Crystal; Symmetry; Functional; Shear modulus [GPa]; Young's modulus [GPa]
Cr8GaGe3C4; P-6m2; DFT (r2SCAN); 84; 213
hexagonal Zr₃TaOs₃Si₂; P-62m; DFT (r2SCAN); 98; 255